DFT results

V6AgSe8 [R-3] was studied in SevenNet-l3i5 (machine-learned potential), where its K0 equals 62 GPa.

monoclinic Au8MgZn2 [No. 12] (same cell size and shape as Au8Zn2Ga) was studied in PBEsol, where its K0 equals 150 GPa.

monoclinic In2La2N2PdPt [No. 11] was studied in PET-OMat-S (machine-learned potential), where its K0 equals 76 GPa.

Within PBEsol, orthorhombic Au7PtZr [No. 44] is found to have a K0 of 174 GPa.

skippenite (Bi2Se2Te) was studied in LDA, where its K0 equals 46 GPa.

Within PBEsol, orthorhombic CuMoZr6 [No. 47] is found to have a K0 of 113 GPa.

B2Cl3I3 [P-6] was studied in PET-OMAD-S+D3(BJ) (machine-learned potential), where its K0 equals 7 GPa.

HT-CuCN [R3m] (on the lattice of AgCN) was studied in HSE06+D3 (remark: doubtful: it relaxed to a cell whose proportions differ from the given one's by over 8%), where its K0 equals 8 GPa.

monoclinic LaSi4Y3 [No. 8] (Cm chemical order, 44% hetero-pairs) was studied in PET-OMAD-S (machine-learned potential), where its K0 equals 79 GPa.

Zr5Ni2Ag [P-4m2] was studied in SevenNet-0 (machine-learned potential), where its K0 equals 86 GPa.

cubic CoPd7 [No. 225] (same cell size and shape as CoFe7) was studied in r2SCAN, where its K0 equals 481 GPa.

Within r2SCAN, rhombohedral Mn2V2W [No. 166] is found to have a K0 of 259 GPa.

rhombohedral N3TaV2 [No. 155] was studied in PET-MAD-S 1.6 (machine-learned potential), where its K0 equals 298 GPa.

Within SevenNet-l3i5 (machine-learned potential), orthorhombic ordered Mg0.75Hg0.25Se [No. 25] (same cell size and shape as Cd3HgSe4) is found to have a K0 of 33 GPa.

hexagonal GaMo2Si [No. 194] was studied in PET-OMAD-S (machine-learned potential), where its K0 equals 174 GPa.

Cu3Pt9Al4 [Amm2] was studied in SevenNet-l3i5 (machine-learned potential), where its K0 equals 199 GPa.